orthorhombic V2CrPd (space group Ama2); DFT (PBEsol); mean interatomic distance between vanadium and its 14 nearest neighbouring atoms 2.739 angstrom
orthorhombic Zr2V3IrGa2 (space group Imm2); DFT (r2SCAN) (remark: doubtful); mean interatomic distance between vanadium and its 14 nearest neighbouring atoms 2.940 angstrom